1. free-standing (101) slab of polar orthorhombic (Pca21) HfO2 with 6 cation layers, polar axis [001], no adsorbates: r2SCAN+rVV10 (remark: not checked against measurements; it may have no barrier to the lower form; only metastable) average Bader charge on the cations of cation plane 1, counting from the surface with positive polarization charge 2.56 e, average Bader charge on the cations of cation plane 2, counting from the surface with positive polarization charge 2.64 e, average Bader charge on the cations of cation plane 3, counting from the surface with positive polarization charge 2.65 e, average Bader charge on the cations of cation plane 4, counting from the surface with positive polarization charge 2.66 e, average Bader charge on the cations of cation plane 5, counting from the surface with positive polarization charge 2.65 e, average Bader charge on the cations of cation plane 6, counting from the surface with positive polarization charge 2.59 e
2. slab model of the monoclinic Hf0.5Zr0.5O2 (001) surface (P21/c, free-standing, 6 cation layers), Hf and Zr occupying alternate planes, relaxed in-plane cell vectors, as-cleaved areas used, adsorbate-free: r2SCAN+rVV10 (remark: not checked against measurements; the film left that phase as it relaxed, and what it became depends on the search) layer-averaged cation Bader charge (cation layer 1 from the surface, mean of top and bottom) 2.61 e, layer-averaged cation Bader charge (cation layer 2 from the surface, mean of top and bottom) 2.64 e, layer-averaged cation Bader charge (cation layer 3 from the surface, mean of top and bottom) 2.65 e
3. free-standing (111) slab of polar orthorhombic (Pca21) ZrO2 with 2 cation layers, polar c axis, OH⁻ groups added to the positive face and H⁺ ions to the negative face, 1 of each per 46 Å² surface cell: r2SCAN+rVV10 (remark: not checked against measurements) average Bader charge on the cations of cation plane 1, counting from the surface with positive polarization charge 2.66 e, average Bader charge on the cations of cation plane 2, counting from the surface with positive polarization charge 2.65 e